DFT results

The reaction O-H* + P(NMe2)3 → O-P(NMe2)2* + HNMe2 (first ligand exchange) on α-cristobalite SiO2(101) terminated by 4.9 non-geminal single silanol groups per nm² (1.63 nm² surface cell) was studied in r2SCAN+rVV10 (remark: not checked against measurements), where its pre-reaction adsorption energy, negative when bound equals -0.99 eV, its reaction energy from separated reactants to separated products equals -0.92 eV, its reaction energy at the most stable site found, from separated reactants to separated products equals -1.02 eV, its reaction energy to the adsorbed product state, referenced to the separated reactants, before desorption equals -1.10 eV and its desorption energy of the gaseous product equals 0.17 eV.
Within rev-vdW-DF2//r2SCAN+rVV10, the reaction SiH4(g) → SiH3* + H* (dissociative adsorption) at the two atoms of one dimer (bare Si and bare Si) on clean strained-Si (001) surface (2×1, −3.0% in-plane strain) (2.22 nm² surface cell) (remark: not checked against measurements) is found to have a pre-reaction adsorption energy, negative when bound of -0.37 eV and a reaction energy relative to the separated reactants of -1.98 eV.